[RPBE] PdTi2Hf2 in I4/mmm, compare: mixture: E_g (RPBE) = 0.00 eV
[RPBE] NiAs-type MgTe in P63/mmc, compare: structure: E_g (RPBE) = 0.94 eV [measured: MgTe (phase not stated): band gap 3.49 eV]
[RPBE] CoCeB4 in Pbam, compare: structure: E_g (RPBE) = 0.00 eV